| Formula | Space group | System | Method | Result |
|---|---|---|---|---|
| Sc2In2AlN5 | C2/m | +1.5% uniaxial strain along [010] | DFT-PBEsol | hole conductivity effective mass (directional harmonic mean) 0.708 mₑ; strain energy Es 2.417 meV atom⁻¹; stress along the uniaxial loading direction (positive for tension) 4.710 GPa |
| VZrC₂ | P4/mmm, #123 | - | DFT-PBEsol | Debye temperature from elastic wave velocities 794.0 K |